First-principles data

Crystal & Symmetry & Case & Method & Remark & Result \\
\hline
K3F2Br & Immm & +4.5% uniaxial strain along [100], other dimensions held & r2SCAN & - & energy relative to the unstrained structure 4.485 meV per atom; σ (uniaxial, tension positive) 1.208 GPa \\
CsRbLa2O4 (cesium rubidium lanthanum oxide) & P-6m2 & +1.5% biaxial strain in the (0001) plane & TM & - & energy relative to the unstrained structure 4.804 meV per atom; mean biaxial stress (tension positive) 2.691 GPa \\
chalcopyrite AgAlTe2 & - & -0.8% biaxial strain in the (110) plane & AM05 & - & energy relative to the unstrained structure 0.975 meV per atom; mean biaxial stress (tension positive) -0.634 GPa \\
InSb (indium antimonide) & Cmcm & +3.6% biaxial strain in the (010) plane, other dimensions held & SevenNet-0 (machine-learned potential) & doubtful & energy relative to the unstrained structure 16.57 meV per atom; mean biaxial stress (tension positive) 2.241 GPa \\
NbNi2 intermetallic & Cmcm & +1.6% biaxial strain in the (001) plane & HSE06 & doubtful & energy relative to the unstrained structure 8.444 meV per atom; mean biaxial stress (tension positive) 6.155 GPa \\
cubic double perovskite Sr2AlNbO6 & - & -1% biaxial strain in the (001) plane & PBEsol & - & energy relative to the unstrained structure 2.842 meV per atom; mean biaxial stress (tension positive) -3.707 GPa \\
Sr4ZnCdBi4 intermetallic & Cm & +1.2% biaxial strain in the (001) plane & r2SCAN+rVV10 & - & energy relative to the unstrained structure 1.826 meV per atom; mean biaxial stress (tension positive) 0.714 GPa \\
CsAcSe2 (cesium actinium selenide) & P6_3/mmc & +0.8% biaxial strain in the (11-20) plane & optB86b-vdW & - & energy relative to the unstrained structure 0.814 meV per atom; mean biaxial stress (tension positive) 0.451 GPa \\
AlBN2 & Pmn2_1 & -1.5% biaxial strain in the (001) plane, other dimensions held & PET-MAD-S 1.6+D3(BJ) (machine-learned potential) & - & energy relative to the unstrained structure 8.388 meV per atom; mean biaxial stress (tension positive) -11.70 GPa \\
wurtzite CdS & P63mc & -0.5% uniaxial strain along [1-100] & PBEsol & - & energy relative to the unstrained structure 0.131 meV per atom; σ (uniaxial, tension positive) -0.246 GPa \\
Ga2SSe2 & Imm2 & -1% biaxial strain in the (001) plane & r2SCAN & - & energy relative to the unstrained structure 1.362 meV per atom; mean biaxial stress (tension positive) -0.839 GPa \\
Y2BiO2 (yttrium bismuth oxide) & I4/mmm & +4.5% uniaxial strain along [100] & HISS & doubtful & energy relative to the unstrained structure 12.36 meV per atom \\
B2PSb & R3m & +3% biaxial strain in the (11-20) plane & PBEsol & - & energy relative to the unstrained structure 25.03 meV per atom; mean biaxial stress (tension positive) 8.766 GPa \\
Li2O & Pnma & +0.8% uniaxial strain along [100] & rigid-ion Morse (force field) & - & energy relative to the unstrained structure 0.250 meV per atom; σ (uniaxial, tension positive) 1.277 GPa \\
Sb2O3 & P2_1/c & -3.6% biaxial strain in the (010) plane, other dimensions held & rVV10 & - & energy relative to the unstrained structure 20.40 meV per atom; mean biaxial stress (tension positive) -5.892 GPa \\
AgInGeSe4 & I-4 & +0.5% uniaxial strain along [001] & PBEsol & - & energy relative to the unstrained structure 0.060 meV per atom; σ (uniaxial, tension positive) 0.152 GPa \\